First-principles data

DFT (r2SCAN) predicts that SrSc₄Zn₅ (space group P4/mmm, No. 123) has a ΔE_f of -0.3 eV/atom.
DFT (r2SCAN) gives VAsO₄ (space group P2₁/c, No. 14) a N_V (300 K) of 5.1e+20 per cm³, a spacing between the uppermost valence band and the next one of like spin of 0.00 eV and a separation of the valence-band edges of the two spin channels of 2.30 eV.